Q: What does DFT-PBEsol give for neutral antisite Ag on the Ge sublattice in tetragonal Ag2AuGeSe4 (space group I-4, tetragonal) (32-atom cell, from the pure elements)?
A: The E_f is 1.60 eV.

Task: estimate the DFT-HSE06 result for a neutral S-on-Se antisite (site 1 of 4) in Cd6SSe4Te (space group Cm) (36-atom cell, from the pure elements) (remark: doubtful: it includes the strain energy of another functional's geometry).
Answer: E_f 0.03 eV

Q: What does DFT-HSE06 give for a neutral Nb-site vacancy in orthorhombic NbVO4 (space group Pmma, orthorhombic) (24-atom cell, from the pure elements) (remark: doubtful: it includes the strain energy of another functional's geometry)?
A: The E_f is 4.52 eV.

Q: What does MACE-MPA-0 (machine-learned potential) give for neutral antisite Se on the Pb sublattice in monoclinic PbLi2GeS3Se (space group Cm, monoclinic) (32-atom cell, from the pure elements)?
A: The E_f is 2.14 eV.